Computed values

trigonal Ag5Pb2O6 [P-31m, trigonal], structure optimized with r2SCAN | r2SCAN + Boltzmann transport with a constant mean free path (remark: this method missed its lab check) | apparent carrier concentration from the magnitude of the mean Hall coefficient at 295 K 0.695 ×10²² cm⁻³ | carrier Hall mobility normalised to a mean free path of 1 nm at 295 K 1.80 cm2/V·s
amorphous InGaZnO4 of low density (5.53 g/cm³), O atom (bonded to 2 In and 1 Zn; 2.96 Å from the defect) at an O vacancy holding one H (charge -1; as H on metal; the missing O was bonded to 4 In; nearest metals In at 1.9 Å, In at 2.0 Å, In at 2.5 Å, In at 2.7 Å and Ga at 3.6 Å) | LAK on r2SCAN geometries (remark: such values missed their lab check; a learned potential made the glass; metals trap two of the electrons, and in HSE06 such forms are almost never as stable as charge +1; includes a lasting rearrangement of the glass) | C_Q(¹⁷O) 4.61 MHz
tantalum–thallium neutral-atom pair in isolation, zero of energy at infinitely separated atoms, lowest electronic state obtained | scalar-relativistic CCSD(T) (remark: not checked against measurements; lacks spin-orbit coupling, which matters here) | E_int at R = 2 Å 4.361 eV | E_int at R = 2.2 Å 1.071 eV | E_int at R = 2.4 Å -0.581 eV | E_int at R = 2.6 Å -1.308 eV
amorphous SiC:H dielectric whose H atomic fraction is 42% (represented by Si40C44H60), reaction Si-CH3 + H2 → Si-H + CH4 of one molecule with one Si-CH3 bond, at one 1.88 Å bond picked for a low transition state and for a low product, with the attacked Si bonded to 2 C and 2 Si, and the leaving C to 3 H and 1 Si at angles of 108°, 109° and 114° to the bond | transition-state theory on r2SCAN+rVV10 (remark: not checked against measurements; the glass is a bond-switching model; other bonds change too; no tunnelling or back reaction) | log10 of the attempt frequency in s⁻¹ at 25 °C, including the zero-point energy factor 13.3 | log10 of the rate constant in s⁻¹ from the pre-reaction complex at 400 °C -2.6 | log10(r/s⁻¹) for the per-bond rate r at 400 °C and an equilibrium gas pressure of 1 bar -12.8 | log10 of the attempt frequency in s⁻¹ at 400 °C, including the zero-point energy factor 12.8 | log10 of the rate constant in s⁻¹ from the pre-reaction complex at 900 °C 3.7 | log10(r/s⁻¹) for the per-bond rate r at 900 °C and an equilibrium gas pressure of 1 bar -4.4